{"compound": "ordered PbHf0.5Ti0.5O3", "space_group": "P4mm, tetragonal", "method": "Meep, on r2SCAN with the gap of HSE06", "metalens zone efficiency at 532 nm [%]": 57}